First-principles data

| Crystal | Space group | System | Functional | Remark | Result |
|---|---|---|---|---|---|
| Hg4In5Se | R-3m | (10-2) surface | r2SCAN | on (10−2), nearest to Hg and In | activation barrier Ea for NH3(ads) dissociation calculated with the r2SCAN functional 2.12 eV; Ea(NH3(g) dissociative adsorption, r2SCAN) 1.61 eV; ETS for NH3 dissociation in r2SCAN 1.609 eV |
| CN7Ti8(111) slab | Fm-3m | - | r2SCAN | on the first side of (111), next to Ti | activation barrier Ea for NH3(ads) dissociation calculated with the r2SCAN functional 0.09 eV; ETS for NH3 dissociation in r2SCAN -1.368 eV; dissociative chemisorption energy of NH3 with fragments on neighbouring sites at the r²SCAN level -3.94 eV |
| rock-salt titanium(IV) carbide(100) slab | Fm-3m | - | r2SCAN | on (100), N next to Ti, H to C and Ti | activation barrier Ea for NH3(ads) dissociation calculated with the r2SCAN functional 1.12 eV; Ea(NH3(g) dissociative adsorption, r2SCAN) 0.40 eV; ETS for NH3 dissociation in r2SCAN 0.401 eV |
| InSSc3(201) slab | Pnma | - | r2SCAN | on the In side of (201), next to Sc | activation barrier Ea for NH3(ads) dissociation calculated with the r2SCAN functional 0.52 eV; ETS for NH3 dissociation in r2SCAN -0.786 eV; dissociative chemisorption energy of NH3 with fragments on neighbouring sites at the r²SCAN level -2.63 eV |
| C2GaV3(10-10) slab | P63/mmc | - | r2SCAN | on (10−10), next to V | activation barrier Ea for NH3(ads) dissociation calculated with the r2SCAN functional 1.22 eV; Ea(NH3(g) dissociative adsorption, r2SCAN) 0.21 eV; ETS for NH3 dissociation in r2SCAN 0.214 eV |
| Ti3NbIn2 | Cmmm | (100) surface | r2SCAN | on (100), N next to Nb and Ti, H to Ti | activation barrier Ea for NH3(ads) dissociation calculated with the r2SCAN functional 0.59 eV; ETS for NH3 dissociation in r2SCAN -0.57 eV; dissociative chemisorption energy of NH3 with fragments on neighbouring sites at the r²SCAN level -1.90 eV |
| Ga2Ni3Sc(0001) slab | P63/mmc | - | r2SCAN | on (0001), next to Ni | activation barrier Ea for NH3(ads) dissociation calculated with the r2SCAN functional 1.36 eV; Ea(NH3(g) dissociative adsorption, r2SCAN) 0.61 eV; ETS for NH3 dissociation in r2SCAN 0.61 eV |
| In2N2NbTi3(0001) slab | P3m1 | - | r2SCAN | on the Ti side of (0001), next to Ti | activation barrier Ea for NH3(ads) dissociation calculated with the r2SCAN functional 0.48 eV; dissociative chemisorption energy of NH3 with fragments on neighbouring sites at the r²SCAN level -3.00 eV; ETS for NH3 dissociation in r2SCAN -0.456 eV |